crystal  space group  case  functional  surface formation energy [J m-2]
Co4Pt5Zn(110) surface  P4/mmm  3.8 Å thin film  DFT (PBEsol)  2.3